Simulation summary

a fit to the RPA's screening (on r2SCAN's bands) predicts that rhombohedral MgAl2O(BO3)2 in R-3c has a screening wavenumber of 1.38 Å⁻¹. a fit to the RPA's screening (on r2SCAN's bands) predicts that tetragonal KAg2PS4 in I-42m has a screening wavenumber of 1.28 Å⁻¹. a fit to the RPA's screening (on r2SCAN's bands) predicts that hexagonal Ba2PBr in P6_3/mmc has a screening wavenumber of 1.15 Å⁻¹. a fit to the RPA's screening (on r2SCAN's bands) predicts that LiGaSe2 in I-42d has a screening wavenumber of 1.17 Å⁻¹. a fit to the RPA's screening (on r2SCAN's bands) predicts that rhombohedral CsZn4P3 in R-3m has a screening wavenumber of 1.24 Å⁻¹. a fit to the RPA's screening (on r2SCAN's bands) gives tetragonal KMgInSb2 in I-4m2 a screening wavenumber of 1.10 Å⁻¹. a fit to the RPA's screening (on r2SCAN's bands) gives tetragonal CsLiZn2Br6 in I4/mcm a screening wavenumber of 1.15 Å⁻¹. a fit to the RPA's screening (on r2SCAN's bands) gives monoclinic Ca2C3 in C2/m a screening wavenumber of 1.33 Å⁻¹.